When MgMn3AuSn [R3m] is calculated with HSE (remark: not the ground state; doubtful: the cell and its end members may not have kept one structure), the formation energy referenced to the F4̄3m phases of MgMn₄Sn and MgAu₄Sn is 120.8 meV/atom.